* MnIr2Al4 intermetallic (R-3m, No. 166): SevenNet-0 (machine-learned potential) bulk modulus 168 GPa
* niobium platinum silicide (NbPtSi) (Imma, No. 74): MACE-MPA-0 (machine-learned potential) bulk modulus 213 GPa
* Fe3As (Pm-3m): hybrid DFT (HSE06) bulk modulus 139 GPa
* CsRb3P2Br10 (Pmm2, No. 25): DFT (r2SCAN) bulk modulus 11 GPa